Calculated properties

Calculations on the (0001) surface of MoB3 (R-3m) (ending in Mo over 3 B and, on the other side, ending in 3 B over Mo) with r²SCAN yield an averaged surface energy E_surf of 3.83 J/m2 and a mean surface stress (f_xx + f_yy)/2 (tension positive) of 1.0 N/m.
Calculations on the (103) surface of Sr3Ga2O6 (I4/mmm) (ending in 2 O over Ga and Sr and, on the other side, ending in O over Sr) with r²SCAN yield an averaged surface energy E_surf of 1.15 J/m2, an E_SS − E_V (filled surface states) of 0.89 eV, an onset of empty surface states below the bulk CB edge of 0.41 eV and a mean surface stress (f_xx + f_yy)/2 (tension positive) of 1.2 N/m.
With r²SCAN, we obtain for the (110) surface of EuAl3(BO3)4 (C2) (ending in O over O, B and O and, on the other side, ending in O over O and Al) an averaged surface energy E_surf of 0.93 J/m2, an E_SS − E_V (filled surface states) of 0.42 eV and a mean surface stress (f_xx + f_yy)/2 (tension positive) of 2.7 N/m.
With r²SCAN, we obtain for the (100) face of L12 Mg₃In (top layer MgIn, then 2 Mg and, on the other side, top layer 2 Mg, then MgIn) an averaged surface energy E_surf of 0.80 J/m2 and a mean surface stress (f_xx + f_yy)/2 (tension positive) of 0.9 N/m.
With r²SCAN, we obtain for the (101) face of BaAl₂O₄ (barium aluminate) (P2₁2₁2₁, No. 19) (top layer O, then 2 Al and, on the other side, top layer Ba₄O₄, then O) an averaged surface energy E_surf of 1.33 J/m2, an E_SS − E_V (filled surface states) of 0.73 eV and a mean surface stress (f_xx + f_yy)/2 (tension positive) of 0.2 N/m.
Calculations on the (101̄0) face of Co₃GaGe₂ (cobalt gallium germanide) (P6/mmm, No. 191) (top layer CoGa, then Ge and, on the other side, top layer Ge, then 2 Co) with r²SCAN yield an averaged surface energy E_surf of 1.73 J/m2 and a mean surface stress (f_xx + f_yy)/2 (tension positive) of 0.6 N/m.
With r²SCAN, we obtain for the (0001) face of LaRu₃Si₂ (lanthanum ruthenium silicide) (P6/mmm, No. 191) (top layer 3 Ru, then LaSi₂ and, on the other side, top layer LaSi₂, then 3 Ru) an averaged surface energy E_surf of 2.40 J/m2 and a mean surface stress (f_xx + f_yy)/2 (tension positive) of 2.9 N/m.
Calculations on the (312) face of Cu₂MgIn₂S₅ (copper magnesium indium sulfide) (Cm, No. 8) (top layer Cu₂MgIn₂S₅, then Cu₂MgIn₂S₅) with r²SCAN yield an averaged surface energy E_surf of 0.56 J/m2 and a mean surface stress (f_xx + f_yy)/2 (tension positive) of 0.1 N/m.
With r²SCAN, we obtain for the (001) face of LaIr₂GaSi (lanthanum iridium gallium silicide) (P4/nmm, No. 129) (top layer a half layer of La, then Si and, on the other side, top layer a half layer of La, then Ir) an averaged surface energy E_surf of 1.73 J/m2 and a mean surface stress (f_xx + f_yy)/2 (tension positive) of 1.8 N/m.
Calculations on the (011) surface of LaAuGa (Imm2) (ending in Au over La and, on the other side, ending in LaGa over Au) with r²SCAN yield an averaged surface energy E_surf of 0.90 J/m2 and a mean surface stress (f_xx + f_yy)/2 (tension positive) of 1.0 N/m.
With r²SCAN, we obtain for the (112̄0) face of SrNi₂Al₉ intermetallic (P6/mmm, No. 191) (top layer 2 Al, then 2 Al and SrNi₂Al₃ and, on the other side, top layer 2 Al, then SrNi₂Al₃) an averaged surface energy E_surf of 1.23 J/m2 and a mean surface stress (f_xx + f_yy)/2 (tension positive) of 1.6 N/m.
Calculations on the (213̄0) face of Nb₃S₄ (niobium sulfide) (P6₃/m, No. 176) (top layer S, then Nb, S, a half layer of S, S, Nb and Nb and, on the other side, top layer Nb, then a half layer of S, 2 S, Nb, Nb, S and Nb) with r²SCAN yield an averaged surface energy E_surf of 0.93 J/m2 and a mean surface stress (f_xx + f_yy)/2 (tension positive) of 0.6 N/m.
With r²SCAN, we obtain for the (011) face of MgZr₃PdPt₂In₂ (Amm2, No. 38) (top layer In, then Pt and, on the other side, top layer ZrPdIn, then Mg) an averaged surface energy E_surf of 1.58 J/m2 and a mean surface stress (f_xx + f_yy)/2 (tension positive) of 2.1 N/m.
With r²SCAN, we obtain for the (100) face of Mg₂Ir₅GaB₂ (magnesium iridium gallium boride) (P4/mbm, No. 127) (top layer Mg, then Ir and, on the other side, top layer B, then Ir) an averaged surface energy E_surf of 2.27 J/m2 and a mean surface stress (f_xx + f_yy)/2 (tension positive) of 1.8 N/m.
Calculations on the (0001) surface of Zr5GaSn3 (P63/mcm) (ending in Zr (out of Zr2Ga) over Zr3Sn3 and, on the other side, ending in ZrGa (out of Zr2Ga) over Zr3Sn3) with r²SCAN yield an averaged surface energy E_surf of 1.70 J/m2 and a mean surface stress (f_xx + f_yy)/2 (tension positive) of 1.4 N/m.
With r²SCAN, we obtain for the (101) face of BaPtSn₃ intermetallic (I4mm, No. 107) (top layer Sn, then Pt and, on the other side, top layer Ba, then Sn and Sn) an averaged surface energy E_surf of 0.78 J/m2 and a mean surface stress (f_xx + f_yy)/2 (tension positive) of 0.9 N/m.
Calculations on the (001) face of AgMgNiF₆ (silver magnesium nickel fluoride) (C2/c, No. 15) (top layer 3 F, then MgNi and, on the other side, top layer Ag, then 3 F) with r²SCAN+U yield an averaged surface energy E_surf of 0.72 J/m2, an E_SS − E_V (filled surface states) of 0.38 eV and a mean surface stress (f_xx + f_yy)/2 (tension positive) of -0.7 N/m.
Calculations on the (011) surface of Sc3Mg4Al (Immm) (ending in half a plane of Mg over Sc and Mg and, on the other side, ending in half a plane of Mg over Mg, Sc and Al) with r²SCAN yield an averaged surface energy E_surf of 1.12 J/m2 and a mean surface stress (f_xx + f_yy)/2 (tension positive) of 1.1 N/m.
Calculations on the (001) surface of LaMnCoGe2 (I-4m2) (ending in Ge over MnCo and, on the other side, ending in La over Ge) with r²SCAN yield an averaged surface energy E_surf of 1.38 J/m2 and a mean surface stress (f_xx + f_yy)/2 (tension positive) of 0.3 N/m.
Calculations on the (101̄1) face of CdInAsS (R3m, No. 160) (top layer Cd, then As and, on the other side, top layer S, then In) with r²SCAN+rVV10 yield an averaged surface energy E_surf of 0.84 J/m2 and a mean surface stress (f_xx + f_yy)/2 (tension positive) of -0.1 N/m.
With r²SCAN, we obtain for the (11-20) surface of Tb3Mn3Ga2Si (P-62m) (ending in 2 Mn over Ga2Si and, on the other side, ending in Mn over 2 Tb) an averaged surface energy E_surf of 1.41 J/m2 and a mean surface stress (f_xx + f_yy)/2 (tension positive) of 0.8 N/m.
With r²SCAN+rVV10, we obtain for the (011) face of Y₃InO (yttrium indium oxide) (Ama2, No. 40) (top layer a half layer of Y, then Y and In and, on the other side, top layer a half layer of Y, then In) an averaged surface energy E_surf of 1.24 J/m2 and a mean surface stress (f_xx + f_yy)/2 (tension positive) of 0.4 N/m.
With r²SCAN, we obtain for the (001) face of Cr₅B₂P (I4/mcm, No. 140) (top layer P, then 2 Cr and, on the other side, top layer 2 Cr, then CrB₂) an averaged surface energy E_surf of 2.12 J/m2 and a mean surface stress (f_xx + f_yy)/2 (tension positive) of -1.1 N/m.
With r²SCAN, we obtain for the (100) face of Ca₃Au₂Ga₄ intermetallic (C2/m, No. 12) (top layer Ga, then Ga and, on the other side, top layer Ca, then Au) an averaged surface energy E_surf of 0.90 J/m2 and a mean surface stress (f_xx + f_yy)/2 (tension positive) of -0.3 N/m.
Calculations on the (112̄0) face of BaB₁₂H₁₂ (barium dodecahydro-closo-dodecaborate) (P31c, No. 159) (top layer a half layer of H, then a half layer of H, a half layer of H, B, BH, B, a half layer of H and B and, on the other side, top layer a half layer of H, then a half layer of H, a half layer of H, B, H, B, B, a half layer of H and B) with r²SCAN yield an averaged surface energy E_surf of 0.17 J/m2, an E_SS − E_V (filled surface states) of 0.34 eV, an onset of empty surface states below the bulk CB edge of 0.30 eV and a mean surface stress (f_xx + f_yy)/2 (tension positive) of 0.0 N/m.
With r²SCAN, we obtain for the (101) face of UMn₂Ge₂ (uranium manganese germanide) (I4/mmm, No. 139) (top layer Mn, then Ge and, on the other side, top layer U, then Mn) an averaged surface energy E_surf of 1.97 J/m2 and a mean surface stress (f_xx + f_yy)/2 (tension positive) of -0.2 N/m.
Calculations on the (101̄7) face of Y₈C₃O (R3̄m, No. 166) (top layer 2 Y, then 2 Y, 2 C and 2 Y and, on the other side, top layer 2 Y, then 2 Y, CO and 2 Y) with r²SCAN+rVV10 yield an averaged surface energy E_surf of 1.58 J/m2 and a mean surface stress (f_xx + f_yy)/2 (tension positive) of 1.3 N/m.
Calculations on the (101) face of LaRh₂Ge₂ (lanthanum rhodium germanide) (I4/mmm, No. 139) (top layer La, then Rh and, on the other side, top layer Rh, then Ge) with r²SCAN yield an averaged surface energy E_surf of 1.49 J/m2 and a mean surface stress (f_xx + f_yy)/2 (tension positive) of 1.2 N/m.
Calculations on the (110) face of LaRh₃Si₂ (lanthanum rhodium silicide) (Imma, No. 74) (top layer Si, then Rh and, on the other side, top layer Rh, then La) with r²SCAN yield an averaged surface energy E_surf of 1.91 J/m2 and a mean surface stress (f_xx + f_yy)/2 (tension positive) of 1.7 N/m.
Calculations on the (110) surface of TaH (Cccm) (ending in TaH2 over Ta and, on the other side, ending in Ta over TaH2) with r²SCAN yield an averaged surface energy E_surf of 2.45 J/m2 and a mean surface stress (f_xx + f_yy)/2 (tension positive) of 1.9 N/m.
With r²SCAN, we obtain for the (111) face of spinel Ni₃O₄ (top layer Ni, then Ni and 4 O and, on the other side, top layer Ni, then 4 O) an averaged surface energy E_surf of 1.54 J/m2 and a mean surface stress (f_xx + f_yy)/2 (tension positive) of 0.2 N/m.
With r²SCAN+rVV10, we obtain for the (110) face of Cs₃CdCl₅ (cesium cadmium chloride) (I4/mcm, No. 140) (top layer Cs₂Cl₂, then CsCl₂ and, on the other side, top layer CsCl₂, then Cs₂Cd₂Cl₄) an averaged surface energy E_surf of 0.28 J/m2, an E_SS − E_V (filled surface states) of 0.43 eV and a mean surface stress (f_xx + f_yy)/2 (tension positive) of 0.1 N/m.